Simulation summary

## a free-standing (001) film of 6 cation layers cut from polar orthorhombic (Pca21) Hf0.5Zr0.5O2, polar axis c, Hf and Zr in alternate planes, 1×2 cell, with 2 × (OH⁻ added on the positive face and H⁺ added on the negative face), doped with 1 N for O and 1 F for O per 53 Å² cell, dopants in the outermost cation layer at the polarization's positive face
r²SCAN+rVV10 results
remark: not checked against measurements; includes a lasting rearrangement of the host
layer-resolved mean bond-vector change on doping, cation layer 1 from the positive polar surface: 0.07 angstrom
layer-resolved mean bond-vector change on doping, cation layer 2 from the positive polar surface: 0.03 angstrom
layer-resolved mean bond-vector change on doping, cation layer 3 from the positive polar surface: 0.01 angstrom
layer-resolved mean bond-vector change on doping, cation layer 4 from the positive polar surface: 0.01 angstrom
layer-resolved mean bond-vector change on doping, cation layer 5 from the positive polar surface: 0.00 angstrom
layer-resolved mean bond-vector change on doping, cation layer 6 from the positive polar surface: 0.00 angstrom

## a free-standing (111) film of 6 cation layers cut from polar orthorhombic (Pca21) ZrO2, polar axis c, with 1 × (OH⁻ added on the positive face and H⁺ added on the negative face), doped with 1 Si for Zr per 46 Å² cell, dopants in the outermost cation layer at the polarization's negative face
r²SCAN+rVV10 results
remark: not checked against measurements; includes a lasting rearrangement of the host
layer-resolved mean bond-vector change on doping, cation layer 1 from the positive polar surface: 0.01 angstrom
layer-resolved mean bond-vector change on doping, cation layer 2 from the positive polar surface: 0.00 angstrom
layer-resolved mean bond-vector change on doping, cation layer 3 from the positive polar surface: 0.01 angstrom
layer-resolved mean bond-vector change on doping, cation layer 4 from the positive polar surface: 0.03 angstrom
layer-resolved mean bond-vector change on doping, cation layer 5 from the positive polar surface: 0.08 angstrom
layer-resolved mean bond-vector change on doping, cation layer 6 from the positive polar surface: 0.50 angstrom